First-principles data

We ran MACE-MPA-0 (machine-learned potential) on FeCoScGe2 in I-4m2, No. 119 (remark: without LO-TO splitting) and found that its top zone-centre optical mode is 273 1/cm.
When HgRb2Br3Cl in Cm, No. 8 (in the K2HgBr3Cl lattice) is calculated with r²SCAN (remark: without LO-TO splitting), the top zone-centre optical mode is 255 1/cm.